Calculations on fluorite-type cobalt disilicide (Fm-3m, #225) with the RPA on formation and cohesion (on r²SCAN's orbitals) yield a cohesive energy by the RPA of 4.70 eV per atom. In the lab, it shows a cohesive energy of 341.1 kcal/mol (latent heat of sublimation).
Calculations on V12Mo3C14 (P63/mcm) with r²SCAN yield a shear modulus of 219 GPa and a Young's modulus of 527 GPa.